According to vdW-DF3-opt1, SrPtTeO6 [P312] has a harmonic average of the effective mass of holes over crystal directions of 2.428 m_0.